DFT results

compound  space group  case  theory  remark  result  expt.
Na2PtSe2  Cmc21  -  r²SCAN, of the electrons alone  -  birefringence magnitude 0.904; index of refraction (n) 2.584  -
rhombohedral MgSiF6  R-3, no. 148  -  HSE06  -  calculated smallest direct gap 10.61 eV  -
tetragonal NaCaCuO2  I4mm, no. 107  gap: HSE06, wavelength: 589, thickness: 500  r²SCAN with independent particles and HSE06's gap, where absorption reaches 1 per μm  by direct transitions alone, 0.82 eV above the indirect gap  E(α = 1 μm⁻¹) 3.91 eV  -
rhombohedral LaGeI  R-3m, no. 166  -  rev-vdW-DF2  -  net magnetic moment μ 0.00 μ_B/atom  -
tetragonal Pb2SbTe  P4/nmm, no. 129  -  r2SCAN  -  integrated solar absorptance A_sol of an optically flat surface 32 %; quasi-static Q_LSPR (−ε_1/ε_2) at 300 nm 1.98; spectral reflectance at 300 nm 73 %; T_vis (daylight, 10 nm thick film) 11 %; reflectance contrast between polarisations at 300 nm 0 points  -
rhombohedral PbSnS2  R-3m, no. 166  -  r2SCAN  -  calculated energy gap 0.08 eV  PbSnS2 (Pnma): optical gap 1.05 eV
BaMg2N2  P-3m1  -  r2SCAN  -  ε_elec from r2SCAN 6.25  -
TiTaIrPt5  P4/mmm  -  r2SCAN  -  heat of formation -0.80 eV atom⁻¹  -
Y3Rh3Ga8  Immm  -  r²SCAN, from the Fermi surface  -  average plasma frequency 3.06 eV  -
orthorhombic Cs2BiSb  P2_12_12_1, no. 19  -  r²SCAN+rVV10  -  net magnetic moment μ 0.00 μ_B/atom  -
LuPt2Zn  Fm-3m  -  r2SCAN  -  net magnetic moment μ 0.00 μ_B/atom  -
orthorhombic Ca3SnH2  Cmcm, no. 63  -  r2SCAN  -  net magnetic moment μ 0.00 μ_B/atom  -
cubic Li3AlF6  Fm-3m, no. 225  -  r2SCAN  -  electronic contribution to the dielectric constant 1.93  -
orthorhombic Sr2Pd2Cd  Immm, no. 71  -  r²SCAN+rVV10  -  D_calc 6.66 g/cc; formation energy with respect to competing phases -9 meV atom⁻¹; cohesion energy 3.41 eV atom⁻¹; electronic density of states at the Fermi level N(E_F) 0.45 per eV per atom  -
cubic Ca4In3Si  Im-3m, no. 229  -  r2SCAN  -  heat of formation -0.47 eV atom⁻¹  -
tetragonal SrGa3Si  I4mm, no. 107  wavelength: 800, thickness: 10  PBE  -  minimum ħω_p over polarizations 2.56 eV; spectral reflectance at 800 nm 62 %; quasi-static Q_LSPR (−ε_1/ε_2) at 800 nm 0.00; L* 83; a* (CIE 1976 L*a*b*) 1; yellowness (b*) -3  -